DFT results

- 4H-carborundum (P63mc, no. 186), (C_i–O_i) defect complex, 4H polytype, charge -1, spin 1/2, about Cs symmetry, nucleus: C with 4 Si at 1.83 to 1.94 Å, 3.13 Å from the atom with the most spin, mean of 2 alike: r2SCAN on HSE06 geometries (remark: in a test radical the isotropic part was over 25% off the all-electron value) ¹³C isotropic hyperfine parameter a_iso 25.8 MHz, dipolar ¹³C hyperfine coupling constant T (A∥ = a_iso + 2T) 2.53 MHz